Al3PAs2 (space group Imm2, No. 44) / GGA-PBE / lowest optical-branch frequency at the BZ center (negative for an imaginary mode): 95.96 cm^-1 / mean clamped-ion dielectric constant: 9.057
VWGe2Si2 (space group Cmmm) / GGA-PBE / lowest optical-branch frequency at the BZ center (negative for an imaginary mode): 127.1 cm^-1
ordered Ga0.5Al0.5Sb (space group Pmc21, No. 26) / GGA-PBEsol / lowest optical-branch frequency at the BZ center (negative for an imaginary mode): 39.65 cm^-1
Ga4AlN5 (space group I-4) / PET-MAD-S 1.6 (machine-learned potential) / lowest optical-branch frequency at the BZ center (negative for an imaginary mode): 197.5 cm^-1
sodium silver chloride (Na2Ag3Cl5) (space group C2/m, No. 12) / GGA-PBEsol / lowest optical-branch frequency at the BZ center (negative for an imaginary mode): 40.61 cm^-1
ordered GaP0.8Sb0.2 (space group Imm2, No. 44) / MACE-MPA-0 (machine-learned potential) / lowest optical-branch frequency at the BZ center (negative for an imaginary mode): 62.57 cm^-1
zirconium molybdenum nitride (ZrMoN2) (space group P-6m2, No. 187) / GGA-PBEsol / lowest optical-branch frequency at the BZ center (negative for an imaginary mode): 175.6 cm^-1
WSBr (space group F-43m) / PET-OMat-S (machine-learned potential) / lowest optical-branch frequency at the BZ center (negative for an imaginary mode): 90.51 cm^-1
lanthanum cadmium silicide (La2CdSi) (space group Amm2, No. 38) / MACE-MPA-0 (machine-learned potential) / lowest optical-branch frequency at the BZ center (negative for an imaginary mode): 55.20 cm^-1
platinum bismuth antimonide (Pt2Bi3Sb) (space group R-3, No. 148) / GGA-PBEsol / lowest optical-branch frequency at the BZ center (negative for an imaginary mode): 43.09 cm^-1
TiSn2S6 (space group C2/m) / PET-OMat-S+D3(BJ) (machine-learned potential) / lowest optical-branch frequency at the BZ center (negative for an imaginary mode): -94.92 cm^-1
InGaAsBi (space group R3m, No. 160) / GGA-PBE / lowest optical-branch frequency at the BZ center (negative for an imaginary mode): 34.79 cm^-1